Computed values

monoclinic Ga2Mn3Zn2 in C2/m was studied in PET-OMat-S (machine-learned potential), where its atomic volume equals 13.9 Å³/atom.